DFT results

Calculations on Zn2Ag2Cu2Y (space group Imm2) with DFT-r2SCAN yield a mean distance from Ag to its 11 nearest neighbours of 2.813 Å.